1. orthorhombic PbZrO3, Ba(Pb), Wyckoff 4h site, 8 O neighbours at 2.73 Å on average, chemical potentials of the pure elements: r2SCAN with HSE06 band edges (remark: not checked against measurements) formation energy with Fermi level in mid gap -4.30 eV, most stable charge with Fermi level in mid gap 0.00 e
2. hexagonal CdS, Na(i), each chemical potential set to the energy per atom of the pure element: HSE (remark: a lower state may be missing; not checked against measurements) formation energy with Fermi level in mid gap -1.14 eV, most stable charge with Fermi level in mid gap 1 e, formation energy with Fermi level at valence band top (charge +1) -2.25 eV
3. zinc-blende InSb [F-43m], interstitial Cl, with the pure elements as reservoirs: HSE (remark: an unsure finite-size correction; a lower state may be missing; not checked against measurements) formation energy with Fermi level in mid gap 0.33 eV, most stable charge with Fermi level in mid gap 1 e, formation energy with Fermi level at valence band top (charge +1) 0.15 eV
4. Si2ON2 [Cmc21], Cl(O), each chemical potential set to the energy per atom of the pure element: rev-vdW-DF2 with HSE06 band edges (remark: not converged with the cell's size; not checked against measurements) formation energy with Fermi level in mid gap 4.71 eV, most stable charge with Fermi level in mid gap 1 e